Q: What does HSE06 give for an O vacancy with added F near the interface of SiO2 on the polar faces of 4H-SiC (model 3) (d = 0.8 Å into a-SiO2 from interface 1, 4H-SiC(0001) Si face / a-SiO2) (remark: one site in one model; the passivant doesn't stay bonded at the defect; this method missed its lab check)?
A: The isotropic C-13 hyperfine coupling of the atom with the largest spin density, charge state 0 is 91.6 MHz.